Calculated properties

[CCSD(T)//ωB97X-D3(BJ)] gas-phase dissociative ionization e⁻ + GaH3(thf) → GaH3 + THF⁺ + 2 e⁻, thf: tetrahydrofuran (remark: not checked against measurements): thermochemical onset at 0 K = 10.17 eV
[r2SCAN+rVV10] Hf(NEtMe)4 adsorbed on amorphous SiO2 with 4.1 F per nm², intact molecule, surface coverage 0.69 nm^-2 (remark: one small patch, and a learned potential made the glass; the surface is metastable, as it has a lower form): surface preparation energy (distortion to the adsorption geometry) = 2.84 eV, adsorbate distortion energy = 1.20 eV, interaction energy of the strained adsorbate and surface in the distortion/interaction analysis = -5.41 eV, non-local dispersion part of the adsorption energy = -0.78 eV